[HSE06 on r2SCAN geometries] a-InGaO (In:Ga = 2:1), Ga atom (bonded to 5 O; 3.46 Å from the defect) at an O vacancy holding one H (charge +1; as H on metal; the missing O was bonded to 2 In and 2 Ga; nearest metals Ga at 1.8 Å, In at 2.2 Å, Ga at 2.3 Å, In at 2.4 Å and Ga at 3.4 Å) (remark: such values missed their lab check; a learned potential made the glass; the structure isn't a minimum in HSE06): ⁷¹Ga quadrupole coupling constant (C_Q) = -16.2 MHz
[PBEsol on HSE06 geometries] polar orthorhombic hafnium(IV) oxide in #29, Ta_{Hf}-Sc_{Hf} complex, charge -1, spin 1/2, about C1 symmetry, nucleus: Hf with 7 O at 2.01 to 2.25 Å, 3.9 Å from the atom with the most spin (remark: hardly checked against measurements for such a metal; the electron may be partly the host's own; the isotropic part lacks core polarization): A_iso(¹⁷⁷Hf) = 9.43 MHz, dipolar ¹⁷⁷Hf hyperfine coupling constant T (A∥ = a_iso + 2T) = 0.62 MHz
[rev-vdW-DF2] 7-layer WS2 with AbA BcB CaC AbA BcB CaC AbA stacking, site letters run upward through the stack, cations lowercase and anions uppercase (remark: not checked against measurements; this method probably binds layers somewhat too strongly): E_b per interface = 22.59 meV Å⁻²
[DD-PBE0 on HSE06 geometries] cubic yttrium sesquioxide, Zr_{Y}-Al_{Y} complex, charge 0, spin 1/2, on the Y site with 6 O at a mean 2.28 Å and the Y site with 6 O at a mean 2.28 Å, about C1 symmetry, nucleus: Zr with 6 O at 2.01 to 2.23 Å, part of the defect, 6.01 Å from the atom with the most spin (remark: not checked against measurements; the sign means little, as η is near 1): ⁹¹Zr nuclear quadrupole coupling constant (NQCC) = 29.9 MHz
[r2SCAN+rVV10] InAs (111)B (clean, 2x2 reconstruction), reaction Ga(C2H5)3(g) → Ga(C2H5)2* + C2H5* (dissociative adsorption) at two atoms of one trimer (bare As and bare As), slab model with a 1.92 nm² lateral cell (remark: other bonds change too): zero-point vibrational contribution to the energy of reaction, with the separated reactants as the zero of energy and the product as the final state = 0.04 eV
[r²SCAN] a-InZnO (In:Zn = 1:2), Zn atom (bonded to 5 O; 3.18 Å from the defect) at an O vacancy (charge +2; the missing O was bonded to 2 In and 2 Zn; nearest metals Zn at 2.3 Å, Zn at 2.3 Å, In at 2.7 Å, In at 3.0 Å and Zn at 3.0 Å) (remark: such values missed their lab check; a learned potential made the glass): zinc-67 quadrupolar coupling C_Q = 18.7 MHz, electric-field-gradient (EFG) asymmetry η = 0.49
[RPBE ΔSCF on r2SCAN+rVV10 geometries] clean Mo(110) surface, C atom (bonded to H and 2 C, and to 2 Mo of the surface; C-C 1.48 to 1.52 Å, C-surface Mo 2.24 to 2.61 Å) of intact adsorbed CoCp2, 0.89 nm⁻² coverage (remark: not checked against measurements; partly dissociated, with a bond stretched by over 18%): C 1s BE shift from C with 4 bonded H neighbors in CH4 vapor (WF of the adsorbate-free surface added) = -2.29 eV
[HSE06] hafnium zirconate (HfZrO4) in #7, Si_{Hf}-F_{O} complex, polar orthorhombic phase, Hf and Zr in alternate (001) planes, charge 0, spin 1/2, on the O site with 2 Hf and 1 Zr at a mean 2.11 Å, about C1 symmetry, nucleus: O with 1 Hf at 2.09 Å and 2 Zr at 2.09 to 2.17 Å, 2.53 Å from the atom with the most spin (remark: this charge is never the stable one): principal component of A(¹⁷O) with the smallest absolute value = -28.8 MHz, ¹⁷O HFC principal value A_ii (second largest in magnitude) = -29.0 MHz, ¹⁷O HFC principal value A_ii (greatest in magnitude) = -42.2 MHz, core contribution to the ¹⁷O Fermi contact term = 2.90 MHz